Relaxed structures from a DFT study of Cl on Te's site next to interstitial H in ZnTe (F-43m)

They can include metastable forms and reference structures, such as a clean host or a free molecule. Learned potentials proposed many of the starting structures, and made any amorphous part.

A periodic cell (ClHTe127Zn128, charge +2), relaxed in HSE06:
257
Lattice="-12.2924 12.2924 12.2924 12.2924 -12.2924 12.2924 12.2924 12.2924 -12.2924" pbc="T T T"
Te 13.885 7.663 -7.655
Te 7.663 13.885 -7.655
Cl 10.831 10.832 -7.311
H 8.414 8.417 -6.901
Zn 9.697 9.697 -5.651
Te 7.688 4.598 -4.6
Te 13.834 4.608 -4.607
Te 10.827 7.66 -4.57
Te 7.661 10.827 -4.57
Te 4.608 13.834 -4.608
Zn 6.135 3.057 -3.055
Zn 18.434 3.08 -3.081
Zn 3.055 6.136 -3.055
Zn 15.375 6.146 -3.071
Zn 6.146 15.375 -3.072
Zn 9.184 6.144 -3.039
Zn 6.143 9.185 -3.039
Zn 12.349 9.22 -2.99
Zn 9.219 12.349 -2.99
Te 7.683 1.535 -1.532
Te 13.826 1.542 -1.539
Te 19.975 1.539 -1.542
Te 4.605 4.606 -1.532
Te 10.755 4.617 -1.542
Te 16.905 4.61 -1.537
Te 1.533 7.684 -1.532
Te 7.684 7.685 -1.513
Te 13.857 7.667 -1.501
Te 4.616 10.755 -1.543
Te 10.759 10.759 -1.522
Te 1.541 13.827 -1.54
Te 7.666 13.858 -1.501
Te 4.61 16.905 -1.538
Zn 6.149 -0.003 0.005
Zn 12.284 0.008 -0.005
Zn 3.069 3.07 0.007
Zn 9.215 3.076 0.001
Zn 15.357 3.082 -0.008
Zn 6.133 6.134 0.018
Zn 12.286 6.141 0.016
Zn -0.004 6.15 0.005
Zn 3.075 9.216 0.001
Zn 9.225 9.225 0.028
Zn 0.007 12.285 -0.006
Zn 6.141 12.287 0.015
Zn 3.082 15.358 -0.009
Te 1.559 -1.502 1.511
Te 7.687 -1.534 1.536
Te 13.821 -1.532 1.532
Te 4.608 1.536 1.539
Te 10.754 1.543 1.533
Te 16.899 1.542 1.534
Te -1.503 1.56 1.511
Te 1.535 4.609 1.539
Te 7.681 4.607 1.54
Te 13.828 4.608 1.54
Te -1.535 7.688 1.536
Te 4.606 7.682 1.54
Te 10.755 7.68 1.545
Te 1.541 10.755 1.533
Te 7.679 10.756 1.544
Te 13.828 10.754 1.542
Te -1.533 13.823 1.531
Te 4.607 13.829 1.539
Te 10.753 13.829 1.542
Te 1.542 16.9 1.534
Zn 21.224 0.304 2.796
Zn 0.304 21.224 2.795
Zn 12.282 -3.067 3.069
Zn 3.108 0.005 3.097
Zn 9.221 0.005 3.071
Zn 15.337 0.022 3.058
Zn 0.004 3.108 3.097
Zn 6.147 3.073 3.08
Zn 12.285 3.077 3.072
Zn 18.403 3.12 3.056
Zn 3.072 6.148 3.079
Zn 9.214 6.145 3.079
Zn 15.356 6.157 3.069
Zn 0.004 9.222 3.071
Zn 6.143 9.215 3.079
Zn 12.291 9.219 3.079
Zn -3.068 12.284 3.069
Zn 3.075 12.286 3.072
Zn 9.218 12.292 3.079
Zn 0.021 15.339 3.057
Zn 6.157 15.357 3.069
Zn 3.12 18.403 3.055
Te 7.687 -4.608 4.611
Te 13.817 -4.61 4.608
Te 4.632 -1.534 4.61
Te 10.754 -1.533 4.607
Te 16.873 -1.524 4.617
Te 1.517 1.518 4.606
Te 7.686 1.54 4.609
Te 13.822 1.542 4.612
Te -1.535 4.633 4.61
Te 4.599 4.6 4.611
Te 10.754 4.61 4.609
Te 16.89 4.625 4.615
Te -4.609 7.688 4.611
Te 1.539 7.688 4.608
Te 7.675 7.676 4.611
Te 13.827 7.685 4.611
Te 10.749 10.75 4.61
Te -1.534 10.756 4.607
Te 4.609 10.755 4.609
Te 1.541 13.824 4.611
Te 7.684 13.828 4.611
Te -1.525 16.874 4.617
Te 4.624 16.891 4.615
Zn 6.157 -6.146 6.144
Zn 12.282 -6.15 6.15
Zn 9.223 -3.07 6.144
Zn 12.286 0 6.143
Zn 18.402 0.032 6.116
Zn 9.223 3.074 6.145
Zn 15.358 3.078 6.142
Zn 6.139 6.14 6.145
Zn 12.293 6.143 6.139
Zn -3.071 9.224 6.143
Zn 3.073 9.224 6.145
Zn 9.212 9.214 6.14
Zn -6.151 12.284 6.149
Zn -0.001 12.288 6.143
Zn 6.142 12.294 6.139
Zn 12.281 12.283 6.144
Zn 3.078 15.359 6.142
Zn 0.032 18.402 6.117
Zn 15.332 -3.082 6.152
Zn 3.127 -3.046 6.165
Zn 6.165 0.01 6.154
Zn -3.046 3.127 6.165
Zn 3.07 3.071 6.155
Zn 0.009 6.166 6.154
Zn -3.082 15.333 6.152
Zn 0.08 0.081 6.274
Te 7.685 -7.682 7.683
Te 13.826 -7.683 7.683
Te 4.619 -4.612 7.688
Te 10.755 -4.607 7.681
Te 16.889 -4.604 7.692
Te 1.555 -1.553 7.71
Te 7.686 -1.539 7.682
Te 13.823 -1.536 7.685
Te 4.609 1.535 7.681
Te 10.756 1.536 7.68
Te -1.553 1.555 7.71
Te -4.613 4.62 7.687
Te 1.534 4.61 7.68
Te 7.68 4.607 7.679
Te 13.829 4.611 7.681
Te -7.682 7.686 7.682
Te -1.54 7.688 7.681
Te 4.605 7.681 7.679
Te 10.753 7.678 7.675
Te -4.608 10.757 7.681
Te 1.534 10.758 7.68
Te 7.677 10.754 7.675
Te -7.684 13.827 7.683
Te -1.536 13.825 7.685
Te 4.61 13.83 7.682
Zn 9.215 -6.138 9.213
Zn 6.156 -3.069 9.224
Zn 12.286 -3.076 9.222
Zn 3.094 0.016 9.243
Zn 9.226 -0.006 9.213
Zn 15.362 -0.005 9.218
Zn 0.015 3.095 9.243
Zn 6.149 3.073 9.215
Zn 12.3 3.064 9.208
Zn 9.222 6.139 9.202
Zn 15.372 6.143 9.21
Zn -3.069 6.157 9.223
Zn 3.072 6.15 9.215
Zn -6.139 9.217 9.212
Zn -0.007 9.227 9.213
Zn 6.138 9.223 9.203
Zn 12.303 9.205 9.192
Zn -3.077 12.288 9.222
Zn 3.063 12.302 9.208
Zn 9.204 12.303 9.193
Zn -0.006 15.363 9.219
Te 10.76 -7.673 10.748
Te 7.679 1.525 10.743
Te 4.604 4.605 10.748
Te 10.753 4.6 10.743
Te 1.523 7.68 10.742
Te 7.677 7.679 10.743
Te -7.674 10.761 10.747
Te 4.599 10.755 10.743
Te 10.754 10.755 10.721
Te 7.686 -4.607 10.756
Te 4.615 -1.539 10.76
Te 10.757 -1.536 10.755
Te 1.537 1.538 10.762
Te -1.54 4.616 10.76
Te -4.608 7.687 10.755
Te 13.831 7.684 10.75
Te -1.538 10.759 10.755
Zn 9.225 9.226 12.223
Zn 12.28 12.28 12.238
Zn 9.21 -9.189 12.263
Zn 6.144 -6.136 12.286
Zn 3.091 -3.064 12.316
Zn 9.221 -3.069 12.291
Zn 0.009 0.01 12.311
Zn 6.152 -0.004 12.294
Zn 9.232 3.039 12.263
Zn -3.065 3.092 12.315
Zn 3.075 3.076 12.298
Zn -6.136 6.144 12.285
Zn 6.14 6.141 12.266
Zn 12.313 6.113 12.254
Zn -0.005 6.153 12.294
Zn -9.189 9.211 12.262
Zn -3.071 9.222 12.29
Zn 3.037 9.233 12.263
Zn 6.112 12.313 12.255
Te 7.684 -7.675 13.824
Te 4.619 -4.61 13.838
Te 7.685 -1.537 13.829
Te 4.604 1.527 13.824
Te -4.611 4.619 13.837
Te 1.526 4.605 13.824
Te 7.665 4.572 13.793
Te -7.676 7.685 13.824
Te -1.538 7.686 13.828
Te 4.57 7.667 13.793
Te 10.731 7.67 13.8
Te 7.668 10.731 13.8
Zn 9.291 6.009 15.28
Zn 6.007 9.292 15.28
Zn 9.213 -6.127 15.359
Zn 6.15 -3.068 15.369
Zn 3.071 -0.005 15.371
Zn 6.14 3.04 15.364
Zn -0.006 3.072 15.37
Zn 3.038 6.141 15.364
Zn -3.069 6.151 15.368
Zn -6.128 9.214 15.358
Te 7.464 7.465 16.691
Te 4.61 -1.537 16.902
Te 1.523 1.524 16.9
Te 7.682 1.527 16.9
Te -1.538 4.611 16.902
Te 4.57 4.572 16.884
Zn 6.146 -6.134 18.436
Zn 3.075 -3.074 18.434
Zn -3.075 3.076 18.434
Zn 3.041 3.042 18.451
Zn 6.023 6.025 18.53
Te 1.538 -1.537 19.969
Te -1.538 1.539 19.97
Zn 3.072 -0.005 21.506
Zn -0.007 3.073 21.506
Te 1.537 1.538 23.044

A periodic cell (ClHTe127Zn128), relaxed in HSE06:
257
Lattice="-12.2924 12.2924 12.2924 12.2924 -12.2924 12.2924 12.2924 12.2924 -12.2924" pbc="T T T"
Zn 12.248 9.305 -9.175
Te 10.724 10.828 -7.651
Te 13.773 7.768 -7.643
Zn 9.219 9.23 -6.147
Zn 6.143 12.294 -6.142
Zn 9.196 15.376 -6.123
Zn 6.135 18.434 -6.133
Te 10.759 7.681 -4.625
Te 16.891 7.683 -4.632
Te 7.679 10.756 -4.606
Te 4.601 13.82 -4.601
Te 7.647 16.895 -4.574
Te 4.607 19.973 -4.594
Zn 9.23 6.142 -3.086
Zn 15.358 6.153 -3.088
Zn 6.152 9.2 -3.08
Zn 12.295 9.222 -3.085
Zn 9.215 12.294 -3.071
Zn 3.075 18.425 -3.062
Zn 6.1 15.362 -3.027
Te 19.96 1.553 -1.553
Te 4.624 4.608 -1.551
Te 16.889 4.608 -1.551
Te 1.593 20.059 -1.576
Te 7.703 1.558 -1.546
Te 10.772 4.613 -1.548
Te 7.694 7.67 -1.543
Te 13.832 7.691 -1.544
Te 4.614 10.725 -1.541
Te 10.756 10.753 -1.541
Te 7.674 13.82 -1.528
Te 4.53 16.864 -1.457
Zn 0.004 0.02 0.004
Zn 6.166 0.041 0.001
Zn 18.428 0.017 -0.008
Zn 3.079 3.083 -0.006
Zn 9.239 3.085 -0.003
Zn 15.36 3.074 -0.007
Zn 21.499 3.082 -0.013
Zn 6.158 6.136 -0.004
Zn 12.304 6.148 -0.005
Zn 18.422 6.139 -0.008
Zn 3.077 9.189 -0.004
Zn 9.238 9.199 -0.005
Zn 6.18 12.233 -0.007
Zn 12.289 12.291 0
Zn 3.101 15.099 -0.027
Zn 9.207 15.361 0.009
Zn 6.134 18.425 -0.001
Zn 0.316 18.744 0.316
Te 1.536 -1.52 1.536
Te 7.693 -1.507 1.535
Te 13.829 -1.535 1.536
Te 19.965 -1.508 1.538
Te 10.766 1.543 1.536
Te 16.892 1.543 1.537
Te 4.616 1.557 1.541
Te 1.536 4.612 1.537
Te 7.697 4.61 1.539
Te 13.829 4.608 1.536
Te 19.961 4.61 1.534
Te 4.618 7.664 1.539
Te 10.77 7.674 1.54
Te 16.888 7.674 1.533
Te 1.537 10.716 1.537
Te 7.704 10.718 1.544
Te 10.748 13.824 1.538
Cl 1.538 16.017 1.537
Te 7.665 16.9 1.539
H 1.538 18.694 1.539
Te 4.662 13.733 1.566
Te -1.576 20.059 1.593
Zn 2.761 18.743 2.761
Zn 12.287 -3.064 3.077
Zn 18.449 -3.07 3.07
Zn 6.162 -3.034 3.08
Zn 3.069 0.019 3.069
Zn 9.23 0.017 3.081
Zn 15.365 -0.002 3.076
Zn 21.491 0.041 3.072
Zn -0.006 3.083 3.079
Zn 6.158 3.082 3.086
Zn 12.298 3.074 3.08
Zn 18.419 3.085 3.076
Zn 3.086 6.133 3.086
Zn 9.236 6.138 3.081
Zn 15.353 6.148 3.078
Zn -0.004 9.19 3.077
Zn 6.16 9.188 3.082
Zn 12.288 9.228 3.078
Zn 3.084 12.224 3.084
Zn 9.198 12.302 3.078
Zn -0.027 15.1 3.1
Zn 6.074 15.417 3.084
Zn -3.062 18.425 3.074
Te 4.4 17.012 4.4
Te -1.457 16.864 4.53
Te 4.611 -1.51 4.611
Te 10.752 -1.529 4.621
Te 16.906 -1.539 4.609
Te 13.828 1.531 4.618
Te 1.541 1.557 4.616
Te 7.698 1.553 4.626
Te 19.955 1.558 4.619
Te -1.551 4.608 4.624
Te 4.638 4.618 4.638
Te 10.769 4.608 4.625
Te 16.885 4.614 4.621
Te 1.539 7.664 4.618
Te 7.702 7.667 4.626
Te 13.825 7.691 4.617
Te -1.541 10.726 4.614
Te 4.626 10.714 4.626
Te 10.744 10.764 4.614
Te -4.6 13.82 4.601
Te 7.642 13.853 4.592
Te -4.594 19.974 4.606
Te 1.565 13.733 4.661
Zn 6.02 18.415 6.02
Zn 9.204 -3.077 6.141
Zn 15.37 -3.093 6.127
Zn -6.142 12.294 6.143
Zn 6.142 12.296 6.142
Zn -3.027 15.362 6.1
Zn 3.084 15.417 6.074
Zn 9.189 15.373 6.132
Zn -6.133 18.434 6.135
Zn -0.001 18.426 6.134
Zn 3.08 -3.034 6.162
Zn 0.001 0.041 6.166
Zn 6.152 0.016 6.152
Zn 12.288 0.01 6.167
Zn 3.085 3.082 6.158
Zn 9.234 3.081 6.177
Zn 15.356 3.069 6.158
Zn -0.004 6.136 6.157
Zn 6.195 6.133 6.195
Zn 12.3 6.153 6.161
Zn -3.08 9.2 6.152
Zn 3.082 9.188 6.16
Zn 9.225 9.215 6.162
Zn -0.007 12.233 6.18
Te 4.592 13.853 7.642
Te -4.574 16.895 7.647
Te 7.609 16.922 7.609
Te 10.74 -4.625 7.664
Te 16.908 -4.622 7.671
Te 13.821 -1.574 7.662
Te 1.535 -1.507 7.693
Te 7.683 -1.53 7.683
Te -1.546 1.558 7.703
Te 4.626 1.553 7.698
Te 10.774 1.56 7.723
Te 1.539 4.61 7.696
Te 13.826 4.607 7.701
Te -1.543 7.67 7.694
Te 4.626 7.667 7.702
Te 10.766 7.683 7.706
Te 1.544 10.719 7.704
Te -4.606 10.756 7.679
Te 7.683 10.762 7.683
Te -1.528 13.821 7.673
Te 1.539 16.9 7.665
Te 7.756 4.629 7.756
Zn 9.171 -6.159 9.171
Zn 15.369 -6.156 9.208
Zn 6.141 -3.077 9.204
Zn 12.284 -3.104 9.206
Zn 15.371 -0.059 9.185
Zn 3.081 0.017 9.23
Zn 9.223 0.003 9.223
Zn -0.003 3.085 9.238
Zn 6.177 3.081 9.234
Zn -3.086 6.142 9.23
Zn 3.081 6.138 9.236
Zn -6.146 9.23 9.219
Zn -0.005 9.199 9.238
Zn 6.162 9.215 9.225
Zn 12.285 9.258 9.205
Zn -3.071 12.294 9.215
Zn 3.078 12.302 9.198
Zn 9.213 12.309 9.214
Zn -6.123 15.376 9.196
Zn 0.009 15.361 9.207
Zn 6.132 15.373 9.189
Zn 12.28 3.125 9.292
Zn 9.346 6.121 9.346
Te 13.824 -10.735 10.749
Te 10.728 -7.675 10.728
Te 7.664 -4.625 10.74
Te 13.827 -4.629 10.747
Te 10.74 -1.578 10.74
Te 13.8 1.441 10.704
Te -7.651 10.828 10.724
Te 4.613 10.764 10.744
Te 1.538 13.824 10.748
Te 4.621 -1.529 10.752
Te 1.536 1.543 10.766
Te 7.723 1.56 10.774
Te -1.548 4.613 10.772
Te 4.624 4.608 10.769
Te -4.625 7.681 10.759
Te 1.54 7.674 10.77
Te 7.706 7.683 10.766
Te -1.541 10.753 10.756
Te 10.755 10.782 10.755
Te 10.966 4.72 10.966
Zn -9.175 9.305 12.248
Zn 12.28 -6.159 12.28
Zn 3.077 -3.064 12.287
Zn 9.206 -3.104 12.284
Zn 12.282 -0.067 12.282
Zn 6.167 0.01 12.288
Zn 3.08 3.074 12.298
Zn 9.292 3.124 12.28
Zn -0.006 6.148 12.304
Zn 6.161 6.153 12.3
Zn -3.085 9.222 12.295
Zn 3.078 9.228 12.288
Zn 9.204 9.258 12.285
Zn 0 12.291 12.289
Te 10.749 -10.736 13.824
Te 10.747 -4.628 13.827
Te 7.662 -1.574 13.821
Te 1.536 -1.535 13.829
Te 10.705 1.441 13.8
Te 4.618 1.531 13.828
Te 1.536 4.608 13.829
Te 7.701 4.607 13.826
Te -1.544 7.691 13.832
Te 4.617 7.691 13.825
Te -7.643 7.767 13.773
Zn 9.208 -6.156 15.369
Zn 6.128 -3.093 15.37
Zn 9.185 -0.059 15.371
Zn 3.076 -0.002 15.365
Zn -0.007 3.074 15.36
Zn 6.158 3.069 15.356
Zn 3.078 6.148 15.353
Zn -3.088 6.153 15.358
Te 7.671 -4.622 16.909
Te 4.609 -1.539 16.907
Te 1.537 1.543 16.892
Te -1.551 4.608 16.889
Te 4.621 4.613 16.885
Te -4.632 7.683 16.891
Te 1.533 7.674 16.888
Zn 3.07 -3.07 18.45
Zn -0.008 0.017 18.428
Zn 3.076 3.085 18.419
Zn -0.008 6.139 18.422
Te 1.538 -1.508 19.966
Te -1.553 1.553 19.96
Te 4.619 1.558 19.955
Te 1.534 4.61 19.961
Zn 3.072 0.041 21.492
Zn -0.013 3.082 21.499

A periodic cell (ClHTe127Zn128, charge +2), relaxed in DD-r2SCAN (12.7% exact exchange):
257
Lattice="-12.2225 12.2225 12.2225 12.2225 -12.2225 12.2225 12.2225 12.2225 -12.2225" pbc="T T T"
Te 13.799 7.624 -7.608
Te 7.623 13.799 -7.608
Cl 10.762 10.762 -7.322
H 8.393 8.394 -6.866
Zn 9.634 9.635 -5.655
Te 7.646 4.571 -4.572
Te 13.755 4.58 -4.579
Te 4.57 7.646 -4.572
Te 10.76 7.621 -4.554
Te 13.761 10.678 -4.564
Te 7.621 10.76 -4.554
Te 4.579 13.755 -4.579
Te 10.677 13.761 -4.564
Zn 18.33 3.06 -3.06
Zn 15.287 6.11 -3.052
Zn 6.11 15.287 -3.052
Zn 3.06 18.331 -3.06
Zn 6.101 3.039 -3.036
Zn 3.038 6.101 -3.036
Zn 9.134 6.111 -3.024
Zn 6.111 9.134 -3.024
Zn 12.273 9.167 -2.977
Zn 9.166 12.273 -2.978
Te 1.529 1.529 -1.53
Te 7.639 1.525 -1.522
Te 13.748 1.531 -1.528
Te 19.863 1.528 -1.528
Te 4.58 4.58 -1.522
Te 10.694 4.592 -1.534
Te 16.808 4.582 -1.526
Te 1.524 7.64 -1.522
Te 7.641 7.642 -1.505
Te 13.775 7.624 -1.495
Te 4.592 10.694 -1.534
Te 10.697 10.697 -1.513
Te 1.53 13.748 -1.528
Te 7.624 13.775 -1.495
Te 4.582 16.809 -1.526
Te 1.528 19.863 -1.529
Zn 6.115 -0.004 0.006
Zn 12.213 0.006 -0.003
Zn 3.052 3.053 0.008
Zn 9.163 3.059 0.001
Zn 15.27 3.063 -0.005
Zn -0.005 6.115 0.007
Zn 6.1 6.1 0.018
Zn 12.217 6.106 0.016
Zn 3.058 9.163 0.001
Zn 9.172 9.172 0.029
Zn 0.006 12.214 -0.003
Zn 6.106 12.217 0.016
Zn 3.062 15.271 -0.005
Te 1.545 -1.493 1.512
Te 7.643 -1.527 1.529
Te 13.742 -1.525 1.525
Te -1.493 1.545 1.512
Te 4.583 1.528 1.532
Te 10.692 1.534 1.525
Te 16.804 1.531 1.529
Te 1.527 4.584 1.532
Te 7.638 4.582 1.532
Te 13.749 4.581 1.532
Te -1.527 7.644 1.529
Te 4.581 7.638 1.532
Te 10.694 7.636 1.537
Te 1.533 10.693 1.525
Te 7.636 10.695 1.537
Te 13.749 10.692 1.534
Te -1.525 13.743 1.525
Te 4.58 13.75 1.532
Te 10.692 13.749 1.534
Te 1.531 16.804 1.529
Zn 21.125 0.282 2.805
Zn 0.281 21.125 2.805
Zn 15.249 0.02 3.043
Zn 18.302 3.097 3.041
Zn 0.02 15.25 3.043
Zn 3.097 18.303 3.041
Zn 12.212 -3.051 3.053
Zn 3.092 0.005 3.079
Zn 9.168 0.004 3.055
Zn 0.005 3.092 3.079
Zn 6.113 3.056 3.063
Zn 12.215 3.059 3.056
Zn 3.056 6.114 3.063
Zn 9.162 6.11 3.063
Zn 15.269 6.12 3.054
Zn 0.004 9.169 3.055
Zn 6.109 9.163 3.063
Zn 12.221 9.166 3.063
Zn -3.052 12.212 3.053
Zn 3.058 12.215 3.056
Zn 9.166 12.222 3.063
Zn 6.12 15.27 3.053
Te 7.643 -4.584 4.587
Te 13.739 -4.585 4.583
Te 4.606 -1.526 4.585
Te 10.693 -1.525 4.583
Te 16.776 -1.516 4.593
Te 1.508 1.508 4.578
Te 7.643 1.531 4.584
Te 13.742 1.532 4.587
Te -1.526 4.606 4.585
Te 4.573 4.573 4.586
Te 10.693 4.584 4.585
Te 16.796 4.595 4.59
Te -4.584 7.643 4.587
Te 1.53 7.644 4.584
Te 7.631 7.632 4.587
Te 13.748 7.64 4.587
Te -1.525 10.693 4.583
Te 4.583 10.693 4.585
Te 10.688 10.688 4.585
Te -4.585 13.739 4.584
Te 1.532 13.743 4.587
Te 7.64 13.749 4.587
Te -1.517 16.777 4.593
Te 4.595 16.796 4.59
Zn 6.122 -6.113 6.111
Zn 12.212 -6.116 6.116
Zn 9.17 -3.054 6.111
Zn 15.244 -3.064 6.119
Zn 3.109 -3.031 6.131
Zn 6.13 0.009 6.12
Zn 12.215 0 6.111
Zn 18.295 0.032 6.085
Zn -3.031 3.109 6.131
Zn 3.051 3.052 6.12
Zn 9.17 3.056 6.112
Zn 15.269 3.061 6.109
Zn -6.113 6.122 6.111
Zn 0.008 6.13 6.12
Zn 6.104 6.104 6.112
Zn 12.223 6.108 6.107
Zn -3.054 9.17 6.111
Zn 3.056 9.171 6.112
Zn 9.16 9.161 6.108
Zn -6.116 12.212 6.117
Zn 0 12.216 6.111
Zn 6.107 12.223 6.107
Zn 12.212 12.213 6.111
Zn -3.064 15.244 6.119
Zn 3.061 15.27 6.109
Zn 0.031 18.296 6.085
Zn 0.073 0.073 6.222
Te 7.641 -7.64 7.642
Te 13.747 -7.639 7.642
Te 4.593 -4.587 7.646
Te 10.693 -4.583 7.64
Te 7.643 -1.531 7.64
Te 13.743 -1.527 7.644
Te 4.582 1.525 7.638
Te 10.694 1.527 7.64
Te -4.588 4.593 7.646
Te 1.524 4.582 7.638
Te 7.636 4.58 7.638
Te 13.749 4.585 7.641
Te -7.64 7.641 7.642
Te -1.531 7.643 7.64
Te 4.58 7.636 7.638
Te 10.692 7.634 7.634
Te -4.583 10.694 7.64
Te 1.527 10.695 7.64
Te 7.634 10.693 7.634
Te -7.64 13.748 7.642
Te -1.528 13.744 7.644
Te 4.585 13.75 7.641
Zn 12.231 9.153 9.144
Zn 9.153 12.232 9.144
Zn 9.163 -6.106 9.164
Zn 6.121 -3.052 9.173
Zn 12.216 -3.06 9.172
Zn 3.071 0.013 9.186
Zn 9.173 -0.007 9.163
Zn 15.272 -0.005 9.169
Zn 12.229 3.048 9.16
Zn 0.013 3.072 9.186
Zn 6.113 3.054 9.164
Zn -3.053 6.121 9.173
Zn 3.054 6.114 9.164
Zn 9.17 6.104 9.154
Zn -6.106 9.164 9.164
Zn -0.007 9.173 9.163
Zn 6.104 9.17 9.154
Zn -3.06 12.216 9.172
Zn 3.047 12.23 9.16
Zn -0.005 15.273 9.169
Te 10.698 -7.633 10.691
Te 7.642 -4.582 10.697
Te 4.585 -1.531 10.698
Te 10.695 -1.529 10.696
Te 1.527 1.528 10.7
Te 7.634 1.516 10.684
Te -1.531 4.585 10.697
Te 4.577 4.578 10.689
Te 10.692 4.577 10.688
Te -4.583 7.642 10.697
Te 1.515 7.635 10.684
Te 7.634 7.635 10.685
Te -7.633 10.699 10.691
Te -1.529 10.696 10.696
Te 4.576 10.693 10.688
Te 10.693 10.693 10.665
Zn 9.158 -9.142 12.201
Zn 6.109 -6.103 12.218
Zn 9.168 -3.053 12.223
Zn 3.072 -3.048 12.245
Zn 0.008 0.008 12.242
Zn 6.115 -0.005 12.224
Zn 9.179 3.021 12.196
Zn -3.048 3.072 12.245
Zn 3.056 3.057 12.228
Zn -6.103 6.109 12.218
Zn -0.005 6.115 12.224
Zn 6.104 6.105 12.199
Zn 12.24 6.083 12.194
Zn -9.143 9.159 12.201
Zn -3.053 9.168 12.223
Zn 3.02 9.18 12.196
Zn 9.172 9.173 12.159
Zn 6.082 12.241 12.194
Zn 12.211 12.212 12.172
Te 7.641 -7.633 13.749
Te 4.577 1.518 13.747
Te 7.622 4.546 13.718
Te 1.517 4.577 13.747
Te -7.634 7.641 13.749
Te 4.545 7.623 13.718
Te 10.668 7.633 13.733
Te 7.632 10.669 13.733
Te 4.591 -4.585 13.759
Te 7.64 -1.529 13.751
Te -4.585 4.591 13.759
Te -1.529 7.64 13.751
Zn 9.237 5.976 15.198
Zn 5.976 9.237 15.198
Zn 9.16 -6.093 15.274
Zn 6.114 -3.052 15.283
Zn 3.053 -0.005 15.285
Zn 6.104 3.022 15.279
Zn -0.006 3.053 15.285
Zn -3.052 6.114 15.282
Zn 3.022 6.105 15.279
Zn -6.093 9.16 15.274
Te 7.432 7.433 16.606
Te 4.583 -1.529 16.808
Te 1.516 1.516 16.806
Te 4.549 4.55 16.791
Te -1.53 4.583 16.808
Zn 3.057 -3.058 18.332
Zn 3.026 3.027 18.348
Zn -3.058 3.057 18.332
Zn 5.996 5.996 18.428
Te 1.529 -1.529 19.858
Te -1.529 1.529 19.859
Zn 3.055 -0.006 21.386
Zn -0.007 3.055 21.386
